crystal  symmetry  method  density of electronic states at εF [per eV per atom]
titanium iron silicide (TiFeSi)  Pnma  r2SCAN meta-GGA  0.25
lithium americium arsenide (Li3AmAs2)  P-3m1  r2SCAN meta-GGA  0.52
Ta8Fe  I4/mmm  r2SCAN meta-GGA  1.03
ordered RhSn0.5Si0.5  Pmmn  r2SCAN meta-GGA  0.29
Ag6Zn5 intermetallic  C2/m  r2SCAN meta-GGA  0.25
palladium tin selenide (Pd2SnSe3)  P-3m1  r2SCAN meta-GGA  0.74
palladium germanide (Pd13Ge2)  P-1  r2SCAN meta-GGA  0.65
SrScPt2Zn intermetallic  I-4m2  r2SCAN meta-GGA  0.43